Computed values

When a neutral In vacancy (site 2 of 2) in ordered In0.5Al0.5P0.75As0.25 (space group No. 156) (32-atom cell) is calculated with r2SCAN+D4 (remark: doubtful), the cell spin magnetic moment is 1.03 μ_B.
We ran r2SCANh on neutral As on the S site in LaAsS (space group No. 62) (48-atom cell) and found that its cell spin magnetic moment is 1 μ_B and its largest local spin magnetic moment μ_spin is 0.287 μ_B.
We ran HSE on a neutral Ca vacancy in CaTiF6 (space group No. 148) (32-atom cell) and found that its cell spin magnetic moment is 2 μ_B.
We ran r2SCAN+rVV10 on an O substitutional on N (6-fold site) in Mg3MnN3 (space group No. 63) (1 in 12) and found that its cell spin magnetic moment is 1 μ_B and its largest local spin magnetic moment μ_spin is 2.521 μ_B.
When a neutral Rh vacancy in Fe2Ir9Rh (space group P4/mmm) (48-atom cell) is calculated with r2SCAN+rVV10 (remark: doubtful), the cell spin magnetic moment is 26.93 μ_B.
We ran GGA-PBEsol on a neutral Sb vacancy in ordered InP0.75Sb0.25 (space group No. 25) (32-atom cell) and found that its cell spin magnetic moment is 0.926 μ_B.
When an O substitutional on F in Hg3S2F2 (space group No. 199) (25% O) is calculated with WC, the cell spin magnetic moment is 1 μ_B and the largest local spin magnetic moment μ_spin is 0.530 μ_B.
When a Sc substitutional on Ti in ordered Hf0.5Ti0.5O2 (space group No. 30) (1 in 4) is calculated with GGA-PBEsol, the cell spin magnetic moment is 0.951 μ_B and the largest local spin magnetic moment μ_spin is 0.112 μ_B.